Simulation summary

SiMe3Cl adsorbed on hydroxylated bixbyite In2O3(111), with 3.4 bridging OH per nm², coverage 0.56 per nm², intact
functional: r2SCAN+rVV10
remark: at best metastable, as a reacted form is lower in r2SCAN+rVV10
length of the shortest adsorbate-to-surface Cl-In bond: 2.98 Å
largest change in Si-Cl bond length on adsorption: 0.032 Å